SCAN run on ordered WS0.5Se1.5 (space group #187) (remark: doubtful: it includes the strain energy of another functional's geometry) finished: ΔE relative to the P-3m1 ordered structure (20% unlike pairs) = 1.423 meV atom⁻¹
r²SCAN run on W2S3Se (space group P-3m1), P-3m1 order with 5% unlike pairs (remark: doubtful: it includes the strain energy of another functional's geometry) finished: ΔE relative to the P-3m1 ordered structure (20% unlike pairs) = 0.031 meV atom⁻¹